Calculated properties

PBEsol run on HfTi3Sn2 in P-3m1, P-3m1 order with 43% unlike pairs finished: density of electronic states g(E) within roughly 0.4 eV on either side of the Fermi level = 0.889 states/eV per atom, relative energy E_rel (reference: P-6m2 ordering) = -6.065 meV/atom
r2SCAN run on LaPdSb2 in P4/nmm, lattice fixed to that of UPdSb2 finished: density of electronic states g(E) within roughly 0.4 eV on either side of the Fermi level = 0.573 states/eV per atom
r2SCAN+D3(BJ)-ATM run on TaAlRu in Pmma finished: density of electronic states g(E) within roughly 0.4 eV on either side of the Fermi level = 0.578 states/eV per atom
PBEsol run on Ti4Ag3Au5 in I4mm, I4mm configuration, 30% heteroatomic pairs finished: density of electronic states g(E) within roughly 0.4 eV on either side of the Fermi level = 0.431 states/eV per atom, relative energy E_rel (reference: Imm2 ordering) = 58.23 meV/atom
r2SCAN run on CeIr3 in R-3m, -0.8% strain applied along the [11-20] axis (remark: doubtful: the cells may differ in a second way, such as a distortion that only some of them made, so their differences needn't come from the stated change) finished: density of electronic states g(E) within roughly 0.4 eV on either side of the Fermi level = 1.418 states/eV per atom, energy relative to the unstrained structure = 0.956 meV/atom, tension-positive uniaxial stress = -0.809 GPa
optB86b-vdW run on Ti4CoCu8Al3 in P4/mmm, at 8 GPa finished: density of electronic states g(E) within roughly 0.4 eV on either side of the Fermi level = 0.785 states/eV per atom, DOS spin polarization near EF = -11.29 %, largest local magnetic moment (spin contribution) = 1.188 Bohr magnetons
SG4 run on YCu2P2Te2O4 in I4/mmm finished: density of electronic states g(E) within roughly 0.4 eV on either side of the Fermi level = 0.239 states/eV per atom
LDA run on Ba3SrFe2Se9 in P3m1, at 1.5 GPa (remark: not the ground state) finished: density of electronic states g(E) within roughly 0.4 eV on either side of the Fermi level = 0.760 states/eV per atom, largest local magnetic moment (spin contribution) = 2.837 Bohr magnetons
r2SCAN run on W2CoRh in P1, P1 configuration, 50% heteroatomic pairs finished: density of electronic states g(E) within roughly 0.4 eV on either side of the Fermi level = 0.790 states/eV per atom
rev-vdW-DF2 run on TaMo3Se6Te2 in Cm finished: density of electronic states g(E) within roughly 0.4 eV on either side of the Fermi level = 0.341 states/eV per atom
PBEsol run on Sr3Pd3Ga2Sn in Amm2 finished: density of electronic states g(E) within roughly 0.4 eV on either side of the Fermi level = 0.493 states/eV per atom
HISS run on BaFeCoP2 in I-4m2 finished: density of electronic states g(E) within roughly 0.4 eV on either side of the Fermi level = 0.266 states/eV per atom